First-principles data

PBE+U gives RbTiV2O7 (space group P2/c) a largest on-site spin moment of 0.590 μB. PBEsol+D3(BJ) gives a 2D slab of SnS2 a CBM depth below vacuum of 5.20 eV. GGA-PBE gives SnPF (space group P3m1) a computed band gap of 0.55 eV. GGA-PBEsol predicts that WNbO4 (space group Cmmm) (uniaxially strained by -1.6% along [100]) has a volume of 11.2 Å^3/atom. GGA-PBEsol gives AlB6N4Sb3 (space group Cm) a volume of 12.1 Å^3/atom. GGA-PBEsol predicts that Pb2OF5 (space group C2/m) (at the lattice parameters of Sn2OF5) (remark: doubtful) has a hole effective mass (harmonic mean over directions) of 1.931 m_0. HSE06@PBE predicts that ZrOS (space group P-4m2) has a computed smallest direct gap of 3.041 eV. GGA-PBEsol gives TiSiO4 (space group F-43m) (at p = 3 GPa) an ε(0) of 4.8. As measured, Ti0.5Si0.5O2 (alloy) has a static permittivity of 23 (sol-gel film calcined at 600 C, 0.5 kHz to 13 MHz, approximate). LAK predicts that ZrPbO3 (space group Amm2) ((001) biaxial strain, ε = +0.8%) has an electron effective mass of 0.37 m_0. GGA-PBE gives Al2InN3 (space group Cm) ((100) biaxial strain, ε = -0.8%) a volume of 12.1 Å^3/atom. GGA-PBE gives Sr2BN2I (space group R-3m) (remark: without LO-TO splitting) a top zone-centre optical mode of 1722 1/cm. GGA-PBEsol predicts that MnLi2N2 (space group P-3m1) has a net magnetic moment μ of 0.60 μB per atom. GGA-PBEsol gives MoNiCa2O6 (space group Fm-3m) (remark: doubtful) an electron effective mass of 0.55 m_0. GGA-PBEsol predicts that CuPt-ordered Ga2AsSb (uniaxially strained by -0.5% along [0001]) has a volume of 25.5 Å^3/atom. PET-OMat-S (machine-learned potential) predicts that PtTi3Si4 (space group Pm) has a Voigt–Reuss–Hill shear modulus of 54.39 GPa, a Hill-averaged Young's modulus of 144.4 GPa, a Poisson's ratio (Hill) of 0.327, a longitudinal acoustic velocity (polycrystalline average) of 5.821 km/s, an isotropic aggregate V_S of 2.950 km/s and a Debye temperature from elastic constants of 399.3 K. PET-OMat-S (machine-learned potential) predicts that YNa5Se2S2 (space group P21) has a bulk modulus of 22 GPa.